Formula	Space group	Method	Volume [Å³/atom]
InGaTe₅	I-4, no. 82	DFT (r2SCAN)	34
Co₄Ag₃Pd	R-3m, no. 166	EAM (force field)	14
Ga₆P₅As	C2, no. 5	MACE-MPA-0 (machine-learned potential)	21
MgCd2ZnTeSe3	P1	DFT (PBEsol)	28